Computed values

rhombohedral TiSe2 (R-3c) (element: Mg) was studied in rev-vdW-DF2, where its mean binding energy of Mg in the voids equals 1.90 eV, its mean voltage on filling with Mg equals 0.95 V, its swelling on filling with Mg equals 1.8 % and its Mg atoms taken up per formula unit equals 0.070.